Computed values

[DD-r²SCAN] 4H-silicon carbide, pair made of a Si-site vacancy and Te incorporated on the Si sublattice, most stable configuration on the diffusion path (remark: a rival form or path lies close; not checked against measurements): trace of the relaxation volume tensor for q = +1, E_F at the VBM = -0.6 Å^3, relaxation volume in charge state +1 with the Fermi level at the conduction band minimum = -0.1 Å^3